Computed values

HSE06 predicts that a near-interface Si vacancy at SiO2 on Si(001) (model 3) (0.6 Å into the Si from interface 2, at a site bonded to 2 O + 2 Si) (remark: one site in one model; includes a wider rearrangement of the stack; not converged with the cell's size; this method missed its lab check) has a vertical CTL (+1 → 0) referenced to the Si VBM of 0.47 eV, an E_rel (q: +1 → 0, after the vertical transition) of 0.30 eV, a vertical CTL (0 → +1) referenced to the Si VBM of -0.11 eV, an E_rel (q: 0 → +1, after the vertical transition) of 0.28 eV and a 1D configuration coordinate offset ΔQ, charge states +1/0 of 2.6 amu^½ Å.
HSE06 predicts that oxygen vacancy (V_O) in the vicinity of the Al2O3/Si(001) interface (interface 1: Al2O3/top Si(001) face, depth into amorphous Al2O3: 1.4 Å, site coordination: 2 Al + 1 Si) (remark: one site in one model; a lower structure may be missing; this method missed its lab check; includes rebonding) has a vertical CTL (+2 → +1) referenced to the Si VBM of 0.42 eV, an E_rel (q: +2 → +1, after the vertical transition) of 0.43 eV and a 1D configuration coordinate offset ΔQ, charge states +2/+1 of 5.5 amu^½ Å.
HSE06 gives a Si dangling bond (backed by two Si and one O) near the interface of Hf0.5Zr0.5O2/SiO2 on Si(001) (0.5 Å into the Si from interface 4, the lower (001) face of Si against SiO2) (remark: one site in one model; this method failed its lab check) a vertical CTL (+1 → 0) referenced to the Si VBM of 0.77 eV, an E_rel (q: +1 → 0, after the vertical transition) of 0.52 eV and a 1D configuration coordinate offset ΔQ, charge states +1/0 of 3.3 amu^½ Å.
HSE06 gives V_Si near the HfO2/Si(001) interface (1.7 Å inside the Si from Si/HfO2 interface 1 (top (001) face of Si), site with 4 bonds to Si) (remark: one site in one model; the carrier is trapped on other atoms nearby; not converged with the cell's size; this method missed its lab check; includes rebonding) a vertical CTL (-1 → -2) referenced to the Si VBM of 1.60 eV, an E_rel (q: -1 → -2, after the vertical transition) of 0.56 eV, a vertical CTL (-2 → -1) referenced to the Si VBM of 0.79 eV, an E_rel (q: -2 → -1, after the vertical transition) of 0.25 eV and a 1D configuration coordinate offset ΔQ, charge states -1/-2 of 6.2 amu^½ Å.
HSE06 predicts that interstitial H near the interface of Si3N4 on Si(001) (8.5 Å into the Si from interface 1, bonded to 2 Si at charge +1, bonded to 1 Si at charge -1) (remark: one site in one model; a metastable level; this method missed its lab check; includes rebonding) has a vertical CTL (-1 → 0) referenced to the Si VBM of 0.38 eV, an E_rel (q: -1 → 0, after the vertical transition) of 0.38 eV and a 1D configuration coordinate offset ΔQ, charge states 0/-1 of 5.0 amu^½ Å.
HSE06 predicts that a Si dangling bond back-bonded to three Si atoms near the HfSiO4/Si(001) interface (at a depth of 0.7 Å in Si, measured from interface 1 between its upper (001) face and HfSiO4) (remark: one site in one model; this method failed its lab check) has a vertical CTL (+1 → 0) referenced to the Si VBM of 0.38 eV, an E_rel (q: +1 → 0, after the vertical transition) of 0.27 eV and a 1D configuration coordinate offset ΔQ, charge states +1/0 of 2.9 amu^½ Å.
HSE06 predicts that an O vacancy near the interface of Si4O5N2 on Si(001) (0.6 Å into the amorphous Si4O5N2 from interface 1, at a site bonded to 2 Si) (remark: one site in one model; one charge is only metastable; this method missed its lab check) has a vertical CTL (+2 → +1) referenced to the Si VBM of 0.25 eV, an E_rel (q: +2 → +1, after the vertical transition) of 0.34 eV and a 1D configuration coordinate offset ΔQ, charge states +2/+1 of 3.8 amu^½ Å.